1. dried a-SiO2 with strained, exposed Si sites and 1.4 free OH/nm², reaction BCl3 → BCl2* + Cl* (opening one of the surface's Si-O bonds), 10 Pa gas pressure, 1.45 nm² cell: transition-state theory on r²SCAN+rVV10 (remark: this method missed its lab check on sticking probabilities; one patch of a glass that a learned potential made; the product can fall back, so it assumes a further step that takes 1 s; the slab has a lower form) log10 of the site-normalised net rate (s⁻¹) at 150 °C, parallel reactions not considered 3.4, log10 of the site-normalised net rate (s⁻¹) at 250 °C, parallel reactions not considered 2.8, log10 of the site-normalised net rate (s⁻¹) at 350 °C, parallel reactions not considered 1.4, log10 of the site-normalised net rate (s⁻¹) at 450 °C, parallel reactions not considered -0.5
2. amorphous InGaZnO_x (In/Ga/Zn molar ratio 10/1/1), O atom (neighbours In at 2.07 Å (which has 5 O), In at 2.15 Å (6 O), In at 2.19 Å (6 O)), quenched, defect-free, sample ID 2, 1 eV broadening applied, energy calibrant: measured ZnO peak: LAK with a full core hole on r²SCAN geometries (remark: such values missed their lab check; a learned potential made the glass) rising-edge energy at 0.25 Mb in the O K-edge absorption spectrum 531.11 eV, O K-edge XAS centroid (528–548 eV) 538.10 eV, O K-edge XAS peak position (1st of 3 peaks) 533.1 eV, energy of the 2nd of 3 peaks in the O K-edge XANES 539.0 eV, photon energy at the 3rd of 3 O K-edge absorption maxima 541.7 eV
3. Al + Ni system (two neutral atoms in free space), lowest-energy electronic solution found, classical scattering integral over the repulsive part of the pair potential, energy as ECM: scalar-relativistic LDA (remark: not checked against measurements) momentum transfer cross-section σmt at a collision energy of 100 eV 2.76 Å², momentum transfer cross-section σmt at a collision energy of 300 eV 1.69 Å², momentum transfer cross-section σmt at a collision energy of 1000 eV 0.820 Å², momentum transfer cross-section σmt at a collision energy of 3000 eV 0.378 Å²
4. amorphous InGaZnO4 of low density (5.53 g/cm³), O atom (bonded to 1 In, 1 Ga and 2 Zn; 2.46 Å from the defect) at interstitial H (charge +1; as a hydroxyl; nearest metals Zn at 2.4 Å, Ga at 2.6 Å, Ga at 2.6 Å, In at 3.1 Å and Zn at 3.2 Å): HSE06 on r²SCAN geometries (remark: such values missed their lab check; a learned potential made the glass) ¹⁷O NMR quadrupolar coupling parameter C_Q -3.52 MHz
5. RhCl(CO)2* dissociation to Rh(CO)2* + Cl* on Si-terminated RhSi(011), a MnP-type structure indexed with b < a < c: optB88-vdW//rev-vdW-DF2 (remark: this method puts whole depositions too far uphill) ΔE of reaction with adsorbates at infinite separation -0.70 eV
6. SeOF + O⁺ + 2e⁻ channel in the electron ionization of gas-phase SeO2F: ωB97M-V//ωB97X-D3(BJ) (remark: not checked against measurements) thermodynamic threshold energy at 0 K 16.15 eV
7. bare W(110) slab, reaction [C4H10O3P]H* + HfCl4 → [C4H10O3P]HfCl3* + HCl at a full inhibitor layer of butylphosphonic acid (bound by BuPO3H2 → PC4H10O3* + ½ H2; 5.4 per nm²), A = 1.48 nm² per cell: optB88-vdW//r²SCAN+rVV10 (remark: not checked against measurements; from a constrained structure, not a true saddle) saddle-point energy relative to the isolated reactants 2.66 eV, activation barrier from the adsorbed state 3.24 eV
8. Ti(NMe2)4 adsorbed on fluorinated monoclinic ZrO2(-111), with 18.0 F per nm², 0.75 intact molecules per nm²: rev-vdW-DF2//r²SCAN+rVV10 (remark: not checked against measurements; the surface is metastable, as it has a lower form; a bond of the surface opens) adsorption energy, defined as E(adsorbate/surface) − E(surface) − E(free adsorbate) -0.89 eV
9. β-Ga2O3 (C2/m), Al on Ga's site, tetrahedral Ga site, neutral, 1e20 defects/cm³: r²SCAN + T-matrix and Boltzmann transport (remark: this method missed its lab check) mode-averaged phonon-defect scattering rate at 1.5 THz with only the interatomic force constants (IFCs) perturbed 0.055 ns⁻¹, mode-averaged phonon-defect scattering rate at 2 THz with only the interatomic force constants (IFCs) perturbed 0.22 ns⁻¹, mode-averaged phonon-defect scattering rate at 3 THz with only the interatomic force constants (IFCs) perturbed 1.2 ns⁻¹, mode-averaged phonon-defect scattering rate at 4 THz with only the interatomic force constants (IFCs) perturbed 8.3 ns⁻¹, mode-averaged phonon-defect scattering rate at 6 THz with only the interatomic force constants (IFCs) perturbed 14 ns⁻¹
10. gas-phase ion-pair formation e⁻ + Ga(NMe2)3 → Ga(NMe2)2⁺ + NMe2⁻ + e⁻: r²SCAN-D4//ωB97X-D3(BJ) (remark: not checked against measurements) thermodynamic threshold energy at 0 K 8.77 eV
11. freestanding (001)-oriented monoclinic HfO2 (P21/c) thin film with a thickness of 6 cation layers, 2×1 cell, bare, doped with 2 Gd for Hf and 1 O vacancy per 53 Å² cell, dopants in the outermost cation layer: r²SCAN+rVV10 (remark: not checked against measurements; includes a lasting rearrangement of the host) doping reaction energy (reactant: bixbyite Gd2O3, by-product: monoclinic HfO2) -0.376 eV per Gd, vacuum-level step change ΔΔE_vac (doped minus undoped, dopant side minus opposite side) -1.21 eV
12. one Li atom on free-standing pristine monolayer h-BN, at 4% biaxial tension: rev-vdW-DF2 on r²SCAN+rVV10 geometries (remark: the same calculation in r2SCAN+rVV10 missed its lab check) E_ads at the most favorable site, referenced to the isolated atom, positive for binding 0.18 eV, energy of the transition state for crossing the sheet, with the free atom as zero 5.05 eV
13. Si nitride Si-N scission by H3PO4 (Si(NH2)2F-NHSiH3 cluster, aqueous phase), no further explicit waters, etchant at 1 mol/L, associative path: PBE0-D3(BJ)/SMD//B3LYP-D4 (remark: this method missed its lab check; probably overstates the barrier, as another protonated group would leave first; ωB97M-V's Si-N barriers are far below those from measured etch rates) activation free energy at 25 °C (largest rise from the reactants or any earlier minimum, on or off the pathway) 54.7 kJ mol⁻¹, decadic logarithm of the Eyring–Polanyi rate per bond in s⁻¹ at 25 °C with etchant at 1 mol dm⁻³ 3.2
14. anatase TiO2 with 1 Ti replaced by Hf in a supercell of 8 formula units, epitaxial (101) film, 0% in-plane biaxial strain, P-42m symmetry: r²SCAN+rVV10 (remark: not checked against measurements) Hf effective coordination number 5.9, maximum Hf displacement from the ideal position 0.00 Å, maximum O displacement from the ideal position 0.11 Å
15. α-PbO2-type TiO2 with 2 N for O and 1 O vacancy in 16 formula units, lowest-energy configuration found, zero stress: PBEsol (remark: the same calculation in r2SCAN+rVV10 missed its lab check; these methods wrongly put other TiO2 phases below rutile; the α-PbO2-type cell's phonons weren't tested) ΔE_tot w.r.t. the rutile-type phase -3.6 meV per formula unit
16. zinc-blende GeSi (F-43m), K on Si's site, with the pure elements as reservoirs: HSE06 (remark: not converged with the cell's size; not checked against measurements) defect formation energy at mid-gap 4.31 eV, stable charge state q at midgap EF 0.00 e, ΔEf(q = +1) with the Fermi energy at the VBM 3.93 eV, ΔEf(q = 0) with the Fermi energy at the VBM 4.31 eV, ΔEf(q = -1) with the Fermi energy at the VBM 5.05 eV
17. gas-phase process Pt(CO)2(NH3)⁻ → Pt(CO)2⁻ + NH3 (parent anion made up of loosely bound fragments): ωB97M-V//ωB97X-D3(BJ) (remark: not checked against measurements) fragmentation energy at 0 K 0.23 eV
18. wurtzite AlN with Zn on 8.33% of the cation sites and Ti on 8.33% of the cation sites, (0001) film at -3% biaxial strain, one quasi-random Al40Zn4Ti4N48 cell: r²SCAN+rVV10 effective coordination number of nitrogen 3.9, mean bond length at N sites 1.873 Å
19. P42/nmc tetragonal HfO2 containing 9.38% scandium and 9.38% phosphorus on the metal sites, fully relaxed, single Hf26Sc3P3O64 SQS: r²SCAN+rVV10 (remark: the tetragonal cell is distorted, and is tetragonal only on average) effective coordination number of scandium 6.0, mean bond length at Sc sites 2.124 Å, effective coordination number of hafnium 6.2, mean bond length at Hf sites 2.112 Å, effective coordination number of phosphorus 4.0, mean bond length at P sites 1.561 Å
20. dissociation of Ta(NH2)Br2* into Ta(NH)Br2* and H* on N-terminated ε-TaN(10-11): optB88-vdW//rev-vdW-DF2 (remark: this method puts whole depositions too far uphill) ΔE of reaction with adsorbates at infinite separation -1.46 eV
21. reaction Ru(PF3)5(g) + 15/2 H2(g) + 5 NH3(g) → Ru(s) + 5/2 N2(g) + 5 PH3(g) + 15 HF(g): ωB97M(2) with measured sublimation enthalpies (remark: the same calculation in ωB97M-V missed its lab check) ΔHr at 298 K 12.45 eV
22. cubic boron monoarsenide, S-on-As substitution (S_As), growth conditions chosen to minimise the dopant's formation energy, chemical potentials of -0.73 eV (S) and 0 eV (As) referenced to the elements: r²SCAN with HSE06 band edges (remark: not checked against measurements) ΔEf(q = +1) with the Fermi energy at the VBM 0.85 eV, ΔEf(q = 0) with the Fermi energy at the VBM 2.47 eV, defect formation energy at mid-gap 1.77 eV
23. Al–ligand bond breaking on Al-terminated Al3Ta(110) (Al(CH3CH(CH2)CH3)(CH3O)* → Al(CH3CH(CH2)CH3)* + CH3O*): RPBE//rev-vdW-DF2 (remark: this method puts whole depositions too far uphill) ΔE of reaction with adsorbates at infinite separation 0.55 eV
24. aluminium nitride, C-on-Al substitution (C_Al), q = -1, C relaxed off-site, no electron–phonon scattering, defect density 1e20 cm⁻³, isotropic average: r²SCAN + T-matrix and Boltzmann transport (remark: this method missed its lab check on dopants that give free carriers; the defect's scattering is probably a little low) phonon heat conductivity at a temperature of 200 K 291 W/mK, phonon heat conductivity at a temperature of 400 K 135 W/mK, phonon heat conductivity at a temperature of 600 K 92.1 W/mK
25. 4H-carborundum (P63mc, No. 186), Y-on-Si substitution (Y_Si), 4H, Si(k) site, q = -1, defect concentration 1×10²⁰ cm⁻³, T = 300 K, RTA, free-carrier scattering neglected: PBEsol (partly with r²SCAN force constants) + T-matrix and Boltzmann transport (remark: the same calculation in r2SCAN missed its lab check on dopants that give free carriers; the defect's scattering is probably a little low; from a small supercell, whose images affect the defect strongly) frequency below which phonons carry 50% of the heat 2.6 THz, phonon MFP Λ at κ_cum/κL = 50% 560 nm
26. amorphous Si3N4 with 4.3 NH2 and 4.3 NH per nm², carrying the product of N-H* + Ru(EtCp)(dmpd) → N-Ru(EtCp)* + Hdmpd, H2 adsorbed, 10 Pa gas pressure, 1.16 nm² cell: transition-state theory on HSE06-D3(BJ)//r²SCAN+rVV10 (remark: not checked against measurements; includes a rearrangement of the surface; one patch of a glass that a learned potential made; the precursor's own reaction is doubtful; the reference surface relaxed to a lower form; the slab has a lower form) log10 of the equilibrium fractional coverage by the intact molecule at 250 °C, ignoring reactions -8.3
27. slab model of the tetragonal HfO2 (110) surface (P42/nmc, free-standing, 8 cation layers), hkl for a 3.6 × 3.6 × 5.2 Å cell, adsorbate-free, in-plane cell optimized, areas quoted as cleaved: r²SCAN+rVV10 (remark: not checked against measurements) mean Bader charge of the cations in cation layer 1, counted inward from the surface and averaged over the two faces 2.58 e, mean Bader charge of the cations in cation layer 2, counted inward from the surface and averaged over the two faces 2.66 e, mean Bader charge of the cations in cation layer 3, counted inward from the surface and averaged over the two faces 2.67 e, mean Bader charge of the cations in cation layer 4, counted inward from the surface and averaged over the two faces 2.67 e
28. polar orthorhombic (Pca21) Hf0.5Zr0.5O2 with Ti on 3.12% of the cation sites, stress-free, one quasi-random Zr16Hf15TiO64 cell: r²SCAN+rVV10 average volume per cation 33.36 Å3, avg. polar displacement of anions vs. ideal fluorite lattice sites 0.286 Å
29. amorphous InGaZnO_x (In/Ga/Zn molar ratio 1/3/6), In atom (with a share of the trapped electrons; neighbours O at 2.06, 2.11 and 2.41 Å; nearest metal Zn at 2.57 Å; 2.63 Å from the defect) at interstitial H (charge -1; as a hydroxyl; nearest metals Zn at 2.4 Å, Zn at 2.4 Å, In at 2.6 Å, Zn at 2.7 Å and Zn at 2.7 Å): HSE06 ΔSCF on r²SCAN geometries (remark: not checked against measurements; a learned potential made the glass; metals trap two of the electrons, and in HSE06 such forms are almost never as stable as charge +1; without the cell's charged background, about 0.2 eV higher per unit of positive charge) ΔEB(In 3d) with respect to the pristine-film In average -0.39 eV
30. magnesium-doped ZrO2 in the polar Pca2_1 phase, Mg on 3.12% of cation sites with compensating V_O on 1.56% of O sites, (001)-oriented film at -1% biaxial strain, single Zr31MgO63 special quasirandom structure: r²SCAN+rVV10 mean net Bader charge of Mg 1.77 e, mean net Bader charge of Zr 2.69 e, mean net Bader charge of O -1.35 e
31. amorphous InGaZnO_x (In/Ga/Zn molar ratio 3/1/2), O atom (of a hydroxyl; neighbours In at 2.11 Å (which has 5 O), In at 2.14 Å (6 O); H at 0.988 Å; 0.99 Å from the defect) at interstitial H (charge +1; as a hydroxyl; nearest metals In at 2.4 Å, In at 2.6 Å, In at 2.8 Å, In at 2.9 Å and In at 3.4 Å), spectrum broadened by 1 eV, photon energies calibrated using the experimental ZnO peak: LAK with a full core hole on r²SCAN geometries (remark: such values missed their lab check; a learned potential made the glass) rising-edge energy at 0.25 Mb in the O K-edge absorption spectrum 533.26 eV, O K-edge XAS centroid (528–548 eV) 539.37 eV, position of the only O K-edge absorption peak 537.5 eV
32. vacant Sn site in freestanding monolayer SnO: HSE06 (remark: the defect holds the carrier little better than the perfect sheet does; the same atoms are lower as another defect; an unsure charge correction; such values missed their lab check) (2+/1+) charge transition level above the VBM -0.12 eV, (2+/1+) charge transition level below the CBM 4.11 eV, (+2/+1) charge transition level relative to the vacuum level -6.22 eV